| Formula | Space group | Method | Enthalpy of formation [eV per atom] |
|---|---|---|---|
| Ga3F8 | C2/c | DFT (r2SCAN) | -2.8 |
| La38As31Te10 | C2/m | r2SCAN+rVV10 | -1.8 |
| PbSe2O5 | P21/c | r2SCAN+rVV10 | -1.0 |
| Ba5Sn4O13 | P4/mmm | DFT (r2SCAN) | -2.5 |
| SrHf20Se12 | P2/m | DFT (r2SCAN) | -1.0 |
| CaRhO3 | P21/m | DFT (r2SCAN) | -1.9 |
| Sc6SbSe4 | Cmcm | DFT (r2SCAN) | -1.5 |
| MgCdS2 | Pna21 | r2SCAN+rVV10 | -1.2 |
| NdScNi | Pnma | BEEF-vdW | -0.3 |
| Hf3S | Cmcm | DFT (r2SCAN) | -0.8 |
| Ba3B2N4 | Pm-3m | DFT (r2SCAN) | -1.2 |
| MgGaAlTe4 | I-4 | r2SCAN+rVV10 | -0.6 |
| TmPt4In | F-43m | DFT (r2SCAN) | -0.9 |
| Li3GaN2 | Ia-3 | DFT (r2SCAN) | -0.7 |
| RhIn2Sn | P42/mnm | r2SCAN+rVV10 | -0.2 |
| GaAl3O6 | C2/m | DFT (r2SCAN) | -3.0 |
| Cu3TaTe4 | P-43m | hybrid DFT (HSE06) | -0.4 |
| ThAgAsO | I4/mmm | DFT (r2SCAN) | -1.9 |
| Sr2O(O2) | I41/amd | hybrid DFT (HSE06) | -2.2 |
| Y3AuO6 | P-1 | DFT (r2SCAN) | -3.0 |
| CuBe | Pm-3m | DFT (r2SCAN) | -0.1 |
| NiHf3S6 | Pnma | DFT (r2SCAN) | -1.6 |
| Pr2ScNbO7 | Imma | DFT (r2SCAN) | -3.5 |
| KSc20As16Te8 | P-3m1 | DFT (r2SCAN) | -1.5 |